We ran hybrid DFT (HSE06) on an adatom of Cu on free-standing monolayer 1T-SnS2 (remark: such sites, shapes and spins missed their lab check) and found that its h_Cu above the outer atomic plane (q = +1) is 0.43 Å, its net Bader charge of Cu in the +1 charge state is 0.46 e, its net spin magnetic moment (q = 0) is 1 μB, its shortest Cu–S interatomic distance at charge 0 is 2.26 Å, its h_Cu above the outer atomic plane (q = 0) is 0.29 Å and its net Bader charge of Cu in the 0 charge state is 0.44 e.